According to HSE06, MnCr2V3(PO4)6 in P1 has a sizes of the largest moments within atomic spheres (Mn) of 4.11 μB, a sizes of the largest moments within atomic spheres (Cr) of 2.56 μB and a sizes of the largest moments within atomic spheres (V) of 1.50 μB.

At the r2SCAN level, YAsO3 in R3m shows a volume of 17.4 Å³/atom.